Q: What does DFT-PBEsol give for ordered Cs<sub>0.5</sub>Rb<sub>0.5</sub>Na<sub>2</sub>Ag<sub>3</sub>P<sub>2</sub> (P2/m, No. 10)?
A: The enthalpy of formation is -0.3 eV per atom.

Q: What does DFT-HSE06 give for the neutral V<sub>Mg</sub> defect (site 1 of 3) in CaMg<sub>5</sub>Se<sub>6</sub> (C2/m, No. 12) (36-site supercell)?
A: The calculated width of the largest electronic gap close to E<sub>F</sub> is 3.016 eV and the calculated E<sub>LUMO</sub> − E<sub>HOMO</sub> is 0.000 eV.

Q: What does DFT-HSE06 give for an isolated sheet of copper trifluoride?
A: The ionization potential is 11.7 eV.

Task: estimate the PET-MAD-S 1.6 (machine-learned potential) result for ordered Ta<sub>3</sub>WSe<sub>0.5</sub>S<sub>0.5</sub>Te<sub>7</sub> (Pm, No. 6) (remark: doubtful: it includes the strain energy of another functional's geometry).
Answer: enthalpy of formation -0.4 eV per atom